Simulation summary

Formula; Space group; System; Functional; Remark; Result
ordered HgSn₀.₅Ge₀.₅As₂; I4̄, no. 82; substitutional Ga on the Hg site (GaHg) (site 1 of 2), 1-in-8 replacement; WC; -; theoretical energy of the lowest unoccupied state relative to the highest occupied state 0.000 eV
Ru₄Ni₃; C2/m, no. 12; (001) surface, t_film = 15.2 Å; DFT-r2SCAN; -; surface energy per unit area 2.8 J/m^2
HfSi2; C2/c; Nb substituting for Hf, 1 in 10; optPBE-vdW; doubtful: it includes the strain energy of another functional's geometry; substitutional energy 0.6 eV
NiZn6; Cmcm; neutral Zn vacancy (next to 2 Ni and 7 Zn), 28-atom cell, Ni-rich; PET-OMat-S (machine-learned potential); -; formation energy E_f 1.0 eV
TaSn₂S₂Se₄; C2/m, no. 12; -; r²SCAN+D3(BJ); -; density of states N(E) averaged over approximately E_F ± 0.2 eV 0.183 states/eV per atom
Ta₄WTiC₆; P3m1, no. 156; substitutional Nb on the Ta site (NbTa) (site 2 of 4), 1-in-16 replacement; DFT-r2SCAN; doubtful: the cells may differ in a second way, such as a distortion that only some of them made, so their differences needn't come from the stated change; density of states N(E) averaged over approximately E_F ± 0.4 eV 0.296 states/eV per atom
Ba3Cu2O5; Immm; -; MACE-MPA-0 (machine-learned potential); -; mean atomic volume 17 A^3/atom
M-GdNbO₄; -; (010) surface, t_film = 16.5 Å; DFT-PBEsol; -; E_vac − E_VBM 7.0 eV
Co2Ni2GeSi3; Fmm2; (110) surface, 8.8 Å film; DFT-PBEsol; -; "⟨d_NN⟩ 2.301 Å; slab thickness d between the centres of the outermost atoms 7.061 Å; shortest interatomic distance 2.232 Å"
Rh₃Ni₂; I4/mmm, no. 139; substitutional Ag on the Rh site (AgRh) (next to 4 Ni and 8 Rh), 1-in-15 replacement; DFT-r2SCAN; -; "lattice constant a 2.663 Å; c 17.77 Å; mean distance between the dopant and its 12 nearest neighbours 2.688 Å; per-atom volume change ΔV/V_0 0.960 %"
Cs₂Pd₂CoS₄; Fmmm, no. 69; -; Hartree-Fock; -; maximum spin magnetic moment on a single atom 1.026 μ_B
ordered Ag₂Si₀.₅Ge₀.₅S₃; Cm, no. 8; -; LMBJ; -; electron band mass 0.37 m0